First-principles data

| crystal | space group | system | method | result |
|---|---|---|---|---|
| MnTiN2 | P-3m1 | - | r²SCAN | crystallographic density D$_{x}$ 5.69 g/cc; ΔE vs. competing phases 25 meV/atom; cohesive energy per atom 5.62 eV atom⁻¹; DOS at E$_{F}$ 0.29 per eV per atom |
| PtTl(11$\bar{2}$0) surface | P6$_{3}$/mmc | sites: 2 | RPA, on RPBE's structures | adsorption energy ΔE$_{ads}$ of H at the random-phase approximation (RPA) level -0.64 eV; RPA adsorption energy of CO -1.25 eV; RPA relative adsorption energy E$_{ad}$(H) − E$_{ad}$(CO) 0.61 eV |
| TiPt5Ga | P4/mmm | - | r²SCAN | magnetic moment per atom 0.0 μB per atom |
| SrCa$_{3}$N$_{2}$F$_{2}$(010) surface | P2/c | - | DD-RSH-CAM, as a correction to r²SCAN | DD-RSH-CAM ionization energy (IE) of the lowest-energy facet 2.44 eV; DD-RSH-CAM electron affinity -1.27 eV |